{"compound": "RbCuZnTe2", "space_group": "I-4m2", "method": "r²SCAN+rVV10", "calculated density [g/cm3]": 5.65, "decomposition energy (negative if stable) [meV per atom]": 21, "cohesive energy of the solid [eV atom⁻¹]": 2.97}
{"compound": "Li6BaCa3P2N8", "space_group": "P2_1/c", "method": "DFT-r2SCAN", "calculated density [g/cm3]": 3.10, "decomposition energy (negative if stable) [meV per atom]": -6, "cohesive energy of the solid [eV atom⁻¹]": 4.15}
{"compound": "Ba3Nb2O7(O2)", "space_group": "Cm", "system": "(1 1 0) slab", "method": "DFT-r2SCAN", "specific surface energy [J/m^2]": 0.60}
{"compound": "Os2TiGe", "space_group": "Fm-3m", "method": "DFT-HSE06", "net magnetization [μB/atom]": 0.00}
{"compound": "GeSe", "space_group": "Pnnm", "experimental value": "GeSe (Pnma): formation enthalpy = -50.3 kJ/mol (298.15 K)", "method": "r²SCAN+D4", "formation energy per atom [eV atom⁻¹]": -0.23}
{"compound": "TlI3", "space_group": "Cmcm", "system": "(010) surface, against: TiO2", "method": "r²SCAN+rVV10", "ionization energy (IE) calculated with a semilocal XC functional [eV]": 6.25, "electron affinity χ from a semilocal functional [eV]": 5.35}
{"compound": "PtSi2", "space_group": "Fm-3m", "system": "(1 1 1) slab", "method": "DFT-r2SCAN", "E_vac − EF [eV]": 4.46}
{"compound": "SnTaS4", "space_group": "P3m1", "system": "(10-15) slab", "method": "DFT-r2SCAN", "specific surface energy [J/m^2]": 0.29}
{"compound": "CdSeS", "space_group": "Pmn21", "method": "DFT-r2SCAN", "net magnetization [μB/atom]": 0.00}
{"compound": "Cd3Zn7Al4Se15", "space_group": "Cm", "method": "DFT-HSE06", "calculated band gap [eV]": 2.67}
{"compound": "K2Nb4Mo2O17", "space_group": "P-3m1", "method": "DFT-HSE06", "formation energy per atom [eV atom⁻¹]": -2.42}
{"compound": "MgSiO3 ilmenite", "system": "(2-1-13) slab", "method": "DFT-r2SCAN", "specific surface energy [J/m^2]": 1.26}
{"compound": "Ag16Cd7TcSi8Te8Se24", "space_group": "Cm", "method": "DFT-r2SCAN", "formation energy per atom [eV atom⁻¹]": -0.34}
{"compound": "MnSnO4", "space_group": "Cmmm", "method": "r²SCAN+U", "calculated density [g/cm3]": 6.15, "decomposition energy (negative if stable) [meV per atom]": 57}
{"compound": "Ta3SbO9", "space_group": "Pnma", "method": "DFT-HSE06", "calculated Eg^dir [eV]": 3.41, "calculated SOC-corrected band gap [eV]": 3.39}
{"compound": "Sb22Te3", "space_group": "R3", "method": "r²SCAN+D4", "formation energy per atom [eV atom⁻¹]": 0.00}
{"compound": "BiIn2O3F3", "space_group": "Pnma", "method": "r²SCAN+rVV10", "net magnetization [μB/atom]": 0.00}
{"compound": "Ca3AuN", "space_group": "Pm-3m", "system": "(110) surface", "method": "DFT-r2SCAN", "specific surface energy [J/m^2]": 0.80}
{"compound": "Sr12CoMo11O48", "space_group": "C2", "method": "r²SCAN+U", "calculated density [g/cm3]": 4.65}
{"compound": "cubic perovskite AgNiF3", "space_group": "Pm-3m", "method": "DFT-r2SCAN", "net magnetization [μB/atom]": 0.00}
{"compound": "Fe2C", "space_group": "Pnnm", "experimental value": "Fe2C (phase not stated): density = 7.16 g/cm³ (X-ray density)", "method": "DFT-r2SCAN", "calculated density [g/cm3]": 7.24, "decomposition energy (negative if stable) [meV per atom]": 199, "cohesive energy of the solid [eV atom⁻¹]": 5.45, "density of states at the Fermi level [per eV per atom]": 0.53}
{"compound": "Hf3Os2Pb2", "space_group": "I4/mmm", "method": "DFT-r2SCAN", "calculated density [g/cm3]": 14.75, "cohesive energy of the solid [eV atom⁻¹]": 6.23, "density of states at the Fermi level [per eV per atom]": 0.699}
{"compound": "Sn4Sb3", "space_group": "R-3m", "method": "r²SCAN+rVV10, with faces that a learned potential relaxed and DFT didn't", "5 nm particle formation energy from slabs optimized with a machine learning potential rather than DFT [eV atom⁻¹]": 0.127}
{"compound": "Sb4Se3", "space_group": "R-3m", "method": "r²SCAN+rVV10", "modulus of elasticity in shear [GPa]": 21, "Young's modulus [GPa]": 52}